According to r2SCAN meta-GGA, Sr2Pd4ZnIn3 [P-4m2, no. 115] has an energy of formation of -0.64 eV/atom.

According to r²SCAN+rVV10, Pb2MgSnCl8 [P2/m, no. 10] has an energy of formation of -1.52 eV/atom.

At the r2SCAN meta-GGA level, MoPd5Au2 [I4/mmm, no. 139] shows an energy of formation of -0.07 eV/atom.

According to r2SCAN meta-GGA, MnNb4C2S4 [P2/m] has an energy of formation of -1.05 eV/atom.

According to r²SCAN+rVV10, Ba7SbSe5 [Cmcm] has an energy of formation of -2.07 eV/atom.

According to r2SCAN meta-GGA, Rh5PdSn3 [P63/mcm] has an energy of formation of -0.37 eV/atom.

At the r²SCAN+U+rVV10 level, Tl2MnPuCl8 [P2/m, no. 10] shows an energy of formation of -1.60 eV/atom.

According to r²SCAN+rVV10, PbUSn2S6 [R3, no. 146] has an energy of formation of -0.79 eV/atom.

At the r²SCAN+rVV10 level, KPmIn2I6 [R3, no. 146] shows an energy of formation of -1.15 eV/atom.

According to r2SCAN meta-GGA, Mg16AgZn12 [Cm, no. 8] has an energy of formation of -0.08 eV/atom.

At the r2SCAN meta-GGA level, ZrAl5 [Cmmm, no. 65] shows an energy of formation of -0.26 eV/atom.

According to r2SCAN meta-GGA, LaAgZn11 [C2/m, no. 12] has an energy of formation of -0.20 eV/atom.

At the r2SCAN meta-GGA level, Sc2Co2Zn [C2/c] shows an energy of formation of -0.23 eV/atom.

At the r2SCAN meta-GGA level, Na2UZrN4 [P2/m, no. 10] shows an energy of formation of -1.29 eV/atom.

At the r2SCAN meta-GGA level, LiPbNp2O8 [C2/m, no. 12] shows an energy of formation of -2.45 eV/atom.

At the r²SCAN+rVV10 level, borcarite (Ca4Mg[B4O6(OH)6](CO3)2) shows an energy of formation of -2.33 eV/atom.

According to r²SCAN+rVV10, C16H8Fe3N2O9S2 [P-1, no. 2] has an energy of formation of -0.42 eV/atom.

According to r2SCAN meta-GGA, Au5Zn5Ga2 [P-1, no. 2] has an energy of formation of -0.15 eV/atom.

According to r2SCAN meta-GGA, Rb3AsO3 [P213, no. 198] has an energy of formation of -1.68 eV/atom.

According to r2SCAN meta-GGA, La5InAl5 [P-6m2, no. 187] has an energy of formation of -0.52 eV/atom.

At the r2SCAN meta-GGA level, PrScGe [I4/mmm] shows an energy of formation of -0.83 eV/atom.

According to r2SCAN meta-GGA, BaSrCeZrO6 [P-1, no. 2] has an energy of formation of -3.49 eV/atom.

According to r2SCAN meta-GGA, SmHP4O12 [P-1, no. 2] has an energy of formation of -2.50 eV/atom.

At the r2SCAN meta-GGA level, FeCrN2 [I-42d, no. 122] shows an energy of formation of -0.43 eV/atom.